First-principles data

According to r²SCAN, an O atom (bonded to 1 In, 1 Ga and 1 Zn; 2.74 Å from the defect) at interstitial H (charge +1; as a hydroxyl; nearest metals In at 2.5 Å, In at 2.6 Å, In at 2.7 Å, Zn at 2.9 Å and Ga at 3.2 Å) in low-density non-crystalline InGaZnO4 (mass density 4.75 g/cm³) (remark: not checked against measurements; a learned potential made the glass; without the cell's charged background, about 0.2 eV higher per unit of positive charge; with the core hole its sign may differ) has an initial-state O 1s binding-energy shift (relative to its element's mean in the defect-free film) of 0.58 eV and an initial-state O 1s binding-energy shift (relative to the same atom without the defect) of 0.14 eV.